Simulation summary

- Y2Pt2Sn in P4/mbm, Fe_Pt defect, 1 in 12: hybrid DFT (HSE06) density of states within about 0.4 eV of the Fermi energy 0.387 states/eV per atom, electron spin polarization in an energy window around E_F -2.44 %, net μ_spin per cell 2.564 Bohr magnetons, largest single-site spin moment (m_max) 2.920 Bohr magnetons